HSE run on Ca3SiO4Br2 (P-1), (010) slab, 14.6 Å film finished: electron affinity = 1.55 eV
rev-vdW-DF2 run on berndtite (stannic sulfide) (P-3m1), sheet, 5 layers finished: electron affinity = 5.50 eV [expt.: SnS2 (P-3m1): electron affinity 4.2 eV]
r²SCAN run on InGaP2 (R-3m), (11-20) slab, 9.9 Å film finished: electron affinity = 4.11 eV
LDA run on K5H4F (Immm), (100) slab, 3.9 Å film finished: electron affinity = 1.09 eV